{"formula": "methylated amorphous SiO2 (a model of SiOCH), with 2.8 Si-CH3 and 1.4 OH per nm²", "case": "reaction O-H* + BCl3 → O-BCl2* + HCl, 1.45 nm² cell, gas at 10 Pa", "xc": "transition-state theory on HSE06-D3(BJ)//r2SCAN+rVV10", "remark": "r2SCAN+rVV10 missed its lab check on sticking probabilities; one patch of a glass that a learned potential made; the slab may have a lower form", "log10 of the net rate per site in s⁻¹ at 150 °C, for this reaction in the absence of competing ones": -0.8, "log10 of the net rate per site in s⁻¹ at 250 °C, for this reaction in the absence of competing ones": -0.6, "log10 of the net rate per site in s⁻¹ at 350 °C, for this reaction in the absence of competing ones": -0.5, "log10 of the net rate per site in s⁻¹ at 450 °C, for this reaction in the absence of competing ones": -0.3}